Computed values

* (CH3)2NNH2* on cod-precovered Ru(0001) (1.3 cod/nm²), 1.59 nm² cell, cod: 1,5-cyclooctadiene: RPBE//rev-vdW-DF2 (remark: the same calculation in rev-vdW-DF2 missed its lab check on clean surfaces; the clean surface's cell may differ in width) adsorption energy relative to that on the clean surface (positive = destabilized) 0.44 eV